PBEsol gives a (11$\bar{2}$0)-oriented Ge$_2$SbAuTe$_5$ surface in P3m1, trigonal (4.2 Å slab) a CBM depth below vacuum of 3.92 eV.

LAK predicts that the point defect V$_{\mathrm{Ti}}^{×}$ in ZrGa2-type TiAl$_2$ (calculated in a cell of 36 atoms) has a mean density of states in a window of roughly ±0.4 eV centred on E$_F$ of 0.457 states/eV per atom.